DFT results

When the (11-20) Br2Li4NNa surface [R-3m] (3.8-Å-thick slab) is calculated with PBEsol, the electron affinity χ is 2.08 eV.
We ran HSE06 on a film, in (110) orientation, of CaMg3Sr2 (around 9 Å in thickness, indices relative to the ordered structure's axes, outermost Ca exchanged for Na) and found that its DOS within ~0.2 eV of EF is 0.743 states/eV per atom.
When the (100) AgAl3 surface [P4/nmm] (5.7-Å-thick slab) is calculated with HSE06 (remark: doubtful: it includes the strain energy of another functional's geometry), the surface energy per unit area is 0.81 J m-2.
We ran AM05 on Cd on the Ge site (Cd(Ge)) in kesterite Cu2GeS4Zn [I-4] (sublattice concentration 1/4) (remark: doubtful: the moment doesn't fit the electron count, so bands are partly filled on this k-mesh) and found that its net spin magnetisation per cell is 0.588 μ_B and its highest spin moment of any atom is 0.038 μ_B.
We ran r2SCAN on Na2PuCl6 [C2/m] (remark: doubtful: the run may have ended in a false, metastable or unconverged electronic or spin state) and found that its heat of formation is -2.07 eV/atom.
We ran LDA on Ni substituting for Pd in ZrPdIn5 [P4/mmm] (1 in 4) (remark: doubtful: it includes the strain energy of another functional's geometry) and found that its substitution energy E_sub is 0.64 eV.
When O on the N site (O(N)) (next to 5 Al and 1 Ga) in Al2GaN3 [P4/nmm] (sublattice concentration 1/24) is calculated with SOGGA (remark: doubtful), the net spin magnetisation per cell is 0.062 μ_B and the highest spin moment of any atom is 0.013 μ_B.
When As2C2HfTa3 [P3m1] is calculated with PBEsol, the DOS within ~0.2 eV of EF is 0.250 states/eV per atom, the Hill-averaged shear modulus GH is 141.2 GPa, the VRH-averaged elastic modulus E is 349.9 GPa, the second-order elastic constant C11 is 368.6 GPa, the second-order elastic constant C12 is 121.5 GPa and the second-order elastic constant C13 is 163.6 GPa.
We ran r2SCAN on Pd substituting for Cu (site 2 of 5) in Ag4Cu5 [Cm] (1 in 20) and found that its cell length a is 4.014 angstrom, its cell length b is 3.997 angstrom, its c-axis length is 16.01 angstrom, its average bond length at the dopant site (13 nearest neighbors) is 2.729 angstrom and its per-atom volume change ΔV/V0 is 0.744 %.
When Zn on the Ag site (Zn(Ag)) in AgCd2InSe4 [I-42m] (sublattice concentration 1/4) is calculated with mBEEF (remark: doubtful: it includes the strain energy of another functional's geometry), the substitution energy E_sub is 0.14 eV.
We ran SevenNet-l3i5 (machine-learned potential) on Ge2Pt2Y [P4/nmm] (remark: doubtful: it relaxed to a cell whose proportions differ from the given one's by over 8%) and found that its K0 is 127 GPa.
We ran HISS on S substituting for O (4-fold site) in ZnGeO3 [Pnma] (1 in 24) and found that its computed width of the largest electronic gap close to EF is 4.411 eV and its computed energy gap between occupied and unoccupied states is 4.411 eV.
We ran PBEsol on the (10-10) surface of CsVI3 [P63/mmc] (20.7 Å film) (remark: not the ground state) and found that its electron affinity χ is 2.61 eV.
When Rh on the Os site (Rh(Os)) in H6Li4Os [R-3c] (sublattice concentration 1/4) is calculated with r2SCAN (remark: doubtful), the cell length a is 8.169 angstrom, the c-axis length is 10.03 angstrom and the per-atom volume change ΔV/V0 is -1.263 %.
When As2Sr3 [P-3m1] is calculated with HSE06, the computed electronic band gap is 1.13 eV.
When N3OY8 [C222] is calculated with SevenNet-0 (machine-learned potential), the heat of formation is -1.35 eV/atom.
When Co on the Hf site (Co(Hf)) (4-fold site) in Ge2Hf3 [P4/mbm] (sublattice concentration 1/18) is calculated with r2SCAN, the cell length a is 7.052 angstrom, the c-axis length is 3.719 angstrom, the average bond length at the dopant site (4 nearest neighbors) is 2.755 angstrom and the per-atom volume change ΔV/V0 is -1.377 %.
We ran rVV10 on a two-dimensional (2D) nanosheet of FGaS [R3m] (thickness of 2 layers) (remark: doubtful) and found that its electron affinity χ is 4.02 eV.
We ran HSE06 on NiTa3 [Pm-3n] and found that its DOS within ~0.4 eV of EF is 0.774 states/eV per atom.
We ran mBEEF on HfPt2 [I4/mmm] and found that its computed electronic band gap is 0.00 eV.
When the (001) IrRh surface [Pmmn] (10.8-Å-thick slab) is calculated with PBEsol+DMFT, the maximum dynamically screened moment of a d shell in the paramagnetic state is 0.163 μ_B, the largest equal-time local magnetic moment of any d shell is 1.306 μ_B and the m*/m_band is 1.148.
We ran PBEsol on a neutral missing C atom (v(C)) in C3NSc8 [R-3m] (calculated in a cell of 24 atoms) and found that its DOS within ~0.4 eV of EF is 0.854 states/eV per atom.
When the (100) Hf5N5Ti surface [C2/m] (14.1-Å-thick slab) is calculated with HSE06 (remark: doubtful: it includes the strain energy of another functional's geometry), the surface energy per unit area is 2.95 J m-2.
When Ge on the Al site (Ge(Al)) in AlIn2Sb3 [P1] (sublattice concentration 1/6) is calculated with LDA, the DOS within ~0.4 eV of EF is 0.403 states/eV per atom.